DFT results

r2SCAN+rVV10 predicts that AgMgGaSe3 (Cm) has an average QTAIM charge of Ag of 0.32 e, an average QTAIM charge of Mg of 1.64 e, an average QTAIM charge of Ga of 1.11 e and an average QTAIM charge of Se of -1.02 e.

DFT-r2SCAN gives CaScAgIn (No. 216) a Ca 3d PDOS at E<sub>F</sub> (states/eV/Ca atom) of 0.36, a Sc 3d PDOS at E<sub>F</sub> (states/eV/Sc atom) of 1.00, an Ag 4d PDOS at E<sub>F</sub> (states/eV/Ag atom) of 0.067, an In 5s PDOS at E<sub>F</sub> (states/eV/In atom) of 0.013 and an In 5p PDOS at E<sub>F</sub> (states/eV/In atom) of 0.58.

r2SCAN + SOC predicts that SrTiSiO<sub>5</sub> (No. 15) has a VB spin splitting of 0.00 meV, a spin-splitting parameter α of the valence band of 0.00 eV Å, a conduction-electron spin splitting of 0.00 meV and a coefficient α of the linear-in-k spin splitting in the conduction band of 0.00 eV Å.

DFT-r2SCAN predicts that BaSrPd<sub>4</sub> (No. 216) has an Im ε<sub>inter</sub> at ħω = 0.5 eV of 22, an Im ε<sub>inter</sub> at ħω = 0.75 eV of 20, an Im ε<sub>inter</sub> at ħω = 1 eV of 19, an Im ε<sub>inter</sub> at ħω = 1.25 eV of 20, an Im ε<sub>inter</sub> at ħω = 1.5 eV of 25 and an Im ε<sub>inter</sub> at ħω = 2 eV of 23.

DFT-r2SCAN gives BaSc2O(BO3)2 (R32) a magnitude of C<sub>Q</sub>(Sc) of 28.3 MHz, a highest Sc NQR frequency of 6.06 MHz, a main component V<sub>zz</sub> of the EFG tensor at B of 2.68 ×10²¹ V/m², a B-site field-gradient asymmetry parameter of 0.00, a magnitude of C<sub>Q</sub>(B) of 2.63 MHz and a highest B NQR frequency of 1.32 MHz.

DFT-r2SCAN gives YbPdO<sub>3</sub> (No. 63) a V/N of 11.3 Å³/atom.

DFT-r2SCAN gives Y4Pd12P (Im-3m) an average volume of yttrium atoms by Bader partitioning of 13.8 Å^3, an average volume of palladium atoms by Bader partitioning of 18.7 Å^3 and an average volume of phosphorus atoms by Bader partitioning of 12.4 Å^3.

DFT-r2SCAN gives RhAgZn<sub>2</sub> (No. 123) a Rh 4d PDOS at E<sub>F</sub> (states/eV/Rh atom) of 0.32, an Ag 4d PDOS at E<sub>F</sub> (states/eV/Ag atom) of 0.019 and a Zn 3d PDOS at E<sub>F</sub> (states/eV/Zn atom) of 0.005.